Simulation summary

crystal, case, theory, remark, result
amorphous InGaZnO4 of low density (4.75 g/cm³), "O atom (bonded to 4 In at 2.08 to 2.56 Å), defect-free, quenched sample 1", r2SCAN with semicore states, such values missed their lab check; a learned potential made the glass, oxygen-17 quadrupolar coupling C_Q 2.14 MHz
Cl-loss channel forming VCl2I⁻ in DEA to gaseous VCl3I, -, ωB97M-V//ωB97X-D3(BJ), "not checked against measurements; unsure, as CCSD(T) disagrees", minimum energy thermochemically required for the reaction at 0 K -0.42 eV
(010)-oriented YF3 surface, "reaction Y* + 3 F* + SiCl4(g) → Y vacancy + YF2Cl(g) + SiFCl3(g) at a top Y atom (originally bonded to 8 F), 1.66 nm² surface cell", ωB97M-V//r2SCAN+rVV10, r2SCAN+rVV10 missed its lab check on which materials etch, overall reaction energy per removed atom 6.13 eV
3C-SiC (F-43m) containing 3.0×10²¹ cm⁻³ of substitutional Te_C (6.25% of the C sublattice), "periodic dopants in charge state q = 0, undoped lattice parameters from r2SCAN, w/o SOC", r2SCAN, not checked against measurements, mean energy of the Te p level in the valence band (above the valence band edge) -0.83 eV; bottom of the Te p level in the valence band (above the valence band edge) -1.13 eV; top of the Te p level in the valence band (above the valence band edge) -0.33 eV; filling of the Te p level in the valence band 100 %; share on Te of the Te p level in the valence band 28 %